DFT results

formula & symmetry & case & method & remark & result \\
\hline
C1 N1 Nb2 Ru2 & Imma & - & HSE06 & - & calculated band gap E$_{g}$ 0.00 eV \\
Ag2 Bi1 K4 Sb1 & Amm2 & - & SevenNet-l3i5 (machine-learned potential) & - & elastic Debye temperature θ$_{D}$ 131.7 K \\
Ba2O & P4/nmm & (100) surface, 12.6 Å film & r2SCAN+SOC & - & surface energy σ 0.30 J m⁻² \\
Mg1 Nb2 S4 & Pnnm & - & MACE-MPA-0 (machine-learned potential) & - & bulk modulus B$_{0}$ 89 GPa \\
Pd1 V4 & Fmmm & (100) facet, thickness t = 6.1 Å & r2SCAN & doubtful & surface energy σ 2.21 J m⁻² \\
ordered Pd$_{4}$Se$_{0.5}$S$_{0.5}$ & P$\bar{4}$ & - & LDA & doubtful: it includes the strain energy of another functional's geometry & formation energy -0.18 eV per atom \\
Lu1 Nb1 O4 & C2/m & (001) facet, thickness t = 20.2 Å & HSE06 & - & calculated band gap E$_{g}$ 4.50 eV \\
paramontroseite VO$_{2}$ & - & - & HSE06 & - & density of states within about 0.4 eV of the Fermi energy 0.003 states/eV per atom; maximum spin magnetic moment on a single atom 0.884 μB \\
Au2 N1 Sr4 & I4/mmm & (001) facet, thickness t = 15.7 Å & SevenNet-0 (machine-learned potential) & - & surface energy σ 0.18 J m⁻² \\
Ca1 Hg1 I2 & R$\bar{3}$m & - & r2SCAN+SOC & doubtful: it includes the strain energy of another functional's geometry & formation energy -1.41 eV per atom \\
Al1 In4 P2 Sb3 & Imm2 & (010) facet, thickness t = 8.8 Å & HSE06 & - & surface energy σ 0.50 J m⁻² \\
Ge2 La2 Pd1 & C2/m & (010) facet, thickness t = 8.8 Å & r2SCAN & - & density of states within about 0.2 eV of the Fermi energy 0.536 states/eV per atom \\
Sc2InN3 & Cmcm & (001) surface, 4.5 Å film & r2SCAN & - & surface energy σ 1.14 J m⁻² \\
MAX-phase Ti$_{2}$GaC & - & cobalt dopant on a gallium site, substitution level 1/8 & r2SCAN & - & density of states within about 0.4 eV of the Fermi energy 0.459 states/eV per atom; degree of spin polarisation around E$_{F}$ -1.54 %; net spin magnetic moment per cell 1.1 μB; maximum spin magnetic moment on a single atom 1.888 μB \\
B1 Cs1 H4 & F$\bar{4}$3m & (001) facet, thickness t = 14.4 Å & r2SCAN+D3(BJ) & - & surface energy σ 0.14 J m⁻² \\
beta-Y$_{2}$Si$_{2}$O$_{7}$ & C2/m & - & AM05 & - & calculated largest gap near E$_{F}$ 4.988 eV; calculated HOMO-LUMO energy gap ΔE$_{HL}$ 4.988 eV \\
tetragonal InTe & I4/mcm & Bi substituting for In (4-fold site), 1 in 16 & PET-OMat-S (machine-learned potential) & - & substitution energy E$_{sub}$ 0.81 eV \\
Li1 Na1 Te1 & Pnma & (001) facet, thickness t = 8.3 Å & r2SCAN & - & surface energy σ 0.38 J m⁻² \\
BaO & P42/mnm & Y substituting for Ba, 1 in 16 & r2SCAN+D3(BJ) & doubtful & net spin magnetic moment per cell 0.250 μB; maximum spin magnetic moment on a single atom 0.006 μB \\
Ga1 O4 V1 & Cmcm & niobium dopant on a vanadium site, substitution level 1/6 & HSE06 & - & substitution energy E$_{sub}$ -0.43 eV \\
Au1 Ga5 Te8 & P$\bar{4}$2m & - & PET-OMat-S (machine-learned potential) & - & elastic tensor component C$_{44}$ 18.83 GPa; isotropic Poisson ratio (VRH) 0.263 \\
Co1 Ru1 Sc4 & I422 & neutral cobalt vacancy, 24-atom simulation cell, with respect to the elemental phases & PBEsol & - & formation energy 1.46 eV \\
Mo1 Se8 Ta2 W1 & P1 & neutral molybdenum-on-selenium antisite (site 7 of 8), 24-atom simulation cell, with respect to the elemental phases & MACE-MPA-0 (machine-learned potential) & doubtful: it includes the strain energy of another functional's geometry & formation energy 4.09 eV \\
At2 F1 La1 & R3m & atomically thin sheet, number of layers: 1 & r2SCAN+rVV10+SOC & doubtful: it includes the strain energy of another functional's geometry & formation energy -2.37 eV per atom \\
Ag1 In1 & P6/mmm & - & r2SCAN & - & lattice parameter a 5.764 Å; c lattice constant 4.772 Å \\
Fe1 Pt3 & I4/mmm & neutral iron-on-platinum antisite (site 1 of 2), supercell size: 32 atoms & r2SCAN & - & average outward movement of the atoms coordinating the defect site -0.038 Å; maximum displacement of a host atom from its unrelaxed position 0.061 Å \\
Pt1 Si2 Ti1 & Pmn2$_{1}$ & - & BEEF-vdW & - & density of states within about 0.2 eV of the Fermi energy 0.417 states/eV per atom \\
Co2 Si2 Zr1 & I4/mmm & gallium dopant on a cobalt site, substitution level 1/10 & MACE-MPA-0 (machine-learned potential) & - & substitution energy E$_{sub}$ 1.49 eV \\
Au1 In1 Mg1 & P$\bar{6}$2m & - & optB88-vdW & - & density of states within about 0.4 eV of the Fermi energy 0.306 states/eV per atom \\
Al1 Ba1 F1 Si1 & P4/nmm & (101) facet, thickness t = 11.5 Å & HSE12+SOC & - & VBM depth below vacuum 4.04 eV \\
W2S3Se & P3m1 & neutral H interstitial, 24-atom cell & r2SCAN+D3(BJ) & doubtful & net spin magnetic moment per cell 0.440 μB; maximum spin magnetic moment on a single atom 0.076 μB \\
S1 Sc6 Se5 & C2/m & - & r2SCAN & - & density of states within about 0.4 eV of the Fermi energy 0.324 states/eV per atom \\